Crystal & Symmetry & Case & Theory & Frequency below which phonons contribute 50% of κ$_{L}$ [1/cm] & Frequency below which phonons contribute 90% of κ$_{L}$ [1/cm] \\
\hline
Al(OH)3 & P212121 & at 300 K & r2SCAN & 114 & 228 \\
BaGa$_{2}$Te$_{4}$ & No. 125 & at a temperature of 600 K & r2SCAN+rVV10 & 27 & 88 \\